Calculated properties

Compound  Symmetry  System  measured  Method  Result
SiSn  P6̄m2  -  -  r2SCAN  elastic constant C33 148.2 GPa; elastic constant C44 31.40 GPa; Poisson's ratio (Hill average) 0.231; Vickers hardness (empirical estimate) 6.251 GPa; longitudinal speed of sound in a polycrystal 5.136 km/s; transverse speed of sound in a polycrystal 3.037 km/s
2H-GaAs  -  -  -  PBEsol  elastic constant C33 152.9 GPa; elastic constant C44 34.54 GPa
2H-SiGe  -  starting from the wurtzite structure  -  PBE  elastic constant C33 178.0 GPa; elastic constant C44 44.17 GPa; energy relative to the P63mc structure 2.61 meV/atom
GeSi₃C₃Sn  P3m1  -  -  GFN1-xTB (tight binding)  elastic constant C33 251.5 GPa; elastic constant C44 21.37 GPa; Poisson's ratio (Hill average) 0.353; longitudinal speed of sound in a polycrystal 6.661 km/s; transverse speed of sound in a polycrystal 3.178 km/s; elastic Debye temperature 438.2 K
PbSn₂SeTe₂  P3m1  -  -  PBE  elastic constant C33 36.39 GPa; elastic constant C44 5.26 GPa; Poisson's ratio (Hill average) 0.342; longitudinal speed of sound in a polycrystal 2.617 km/s; transverse speed of sound in a polycrystal 1.283 km/s; elastic Debye temperature 135.0 K
ZrNbBa₂O₆  P4/mmm  -  -  r2SCAN  elastic constant C33 325.8 GPa; elastic constant C44 84.84 GPa
trigonal Mg₃As₂  -  -  -  PBE  elastic constant C33 90.53 GPa; elastic constant C44 23.36 GPa; Poisson's ratio (Hill average) 0.313; longitudinal speed of sound in a polycrystal 4.951 km/s; transverse speed of sound in a polycrystal 2.583 km/s; elastic Debye temperature 309.0 K
r-BN  R3m  -  -  LDA  elastic constant C33 29.15 GPa; elastic constant C44 6.33 GPa
WPb2  P6222  -  -  PBEsol  elastic constant C33 209.3 GPa; elastic constant C44 37.02 GPa; Poisson's ratio (Hill average) 0.343; longitudinal speed of sound in a polycrystal 3.239 km/s; transverse speed of sound in a polycrystal 1.582 km/s; elastic Debye temperature 189.8 K
wurtzite CdS  P6₃mc  -  C33 91.83 GPa (B4 (α-ZnS type), 300 K), C44 15 GPa (greenockite, 298 K), Poisson's ratio 0.38, longitudinal speed of sound 4500 m/s (hexagonal, point group 6mm, single crystal, extensional mode), transverse speed of sound 1.84 km/s (wurtzite), Debye temperature 219 K (wurtzite, 0 K)  r2SCAN  elastic constant C33 92.51 GPa; elastic constant C44 14.73 GPa; Poisson's ratio (Hill average) 0.372; longitudinal speed of sound in a polycrystal 4.189 km/s; transverse speed of sound in a polycrystal 1.890 km/s; elastic Debye temperature 215.9 K
Rb2PtCl4  P4/mmm  -  -  PBEsol  elastic constant C33 22.52 GPa; elastic constant C44 7.93 GPa; Poisson's ratio (Hill average) 0.253; longitudinal speed of sound in a polycrystal 2.455 km/s; transverse speed of sound in a polycrystal 1.412 km/s; elastic Debye temperature 147.7 K
GeSiO4  I-4  -  -  r2SCAN  elastic constant C33 70.70 GPa; elastic constant C44 22.78 GPa; Poisson's ratio (Hill average) 0.158; longitudinal speed of sound in a polycrystal 4.538 km/s; transverse speed of sound in a polycrystal 2.893 km/s; elastic Debye temperature 381.7 K